compound  system  functional  remark  ΔE_sw (switching barrier) [meV per formula unit]
HfO₂ (polar orthorhombic Pca2₁) doped with Er on 6.25% of the cation sublattice and charge-balanced by vacancies on 1.56% of O sites  (001) film at +2% biaxial strain, one quasi-random Hf30Er2O63 cell, uniform polarization reversal with the polar and spacer layers swapping roles  HSE06 on r2SCAN+rVV10 geometries  not checked against measurements; the path passes a structure below both polar states; probably an upper bound; may be too low, as this method's own top may lie elsewhere  10.3